Q: What does WC give for Mg3PdZn2 (P4/mmm)?
A: The electronic density of states near the Fermi level (within about 0.2 eV) is 0.284 states/eV per atom, the direction-averaged Drude plasma frequency is 7.111 eV, the in-plane Drude plasma frequency is 7.328 eV, the intraband plasma frequency ωp (E ∥ c) is 6.656 eV, the orientationally averaged ρλ figure of merit is 10.96 10⁻¹⁶ Ω m² and the basal-plane ρλ is 10.57 10⁻¹⁶ Ω m².

Task: estimate the PET-OMat-S (machine-learned potential) result for tetragonal Pt5Li (P4/mmm, #123).
Answer: volume per atom 15.1 Å³ per atom

Task: estimate the r2SCAN result for tetragonal Sc3Ag2Zn (P4/mmm, #123).
Answer: minimum optical phonon frequency ω_min at the Γ point (imaginary modes negative) 78.76 cm-1

Task: estimate the r2SCAN result for monoclinic Ag6Al (C2/m, #12).
Answer: a-axis lattice constant 8.994 Å, unit-cell parameter b 4.157 Å, lattice parameter c 6.414 Å, ρ_calc 9.441 g/cm³, mean nearest-neighbour (NN) spacing 2.819 Å and angle β between the conventional lattice vectors a and c 98.51 degrees

Task: estimate the r2SCAN result for HgCd3S3Se (R3m).
Answer: volume per atom 26.4 Å³ per atom

Task: estimate the MN15-L result for rhombohedral Al4BP5 (R3m, #160).
Answer: harmonic average of the effective mass of holes over crystal directions 0.411 mₑ

Q: What does PET-MAD-S 1.6 (machine-learned potential) give for tetragonal BaLu2As2 (I4/mmm, #139) (remark: without LO-TO splitting)?
A: The highest phonon wavenumber at q = 0 (without LO–TO splitting) is 162 cm-1.

Q: What does LDA+U give for orthorhombic Cu2SnO3 (Imm2, #44)?
A: The calculated band gap is 0.00 eV.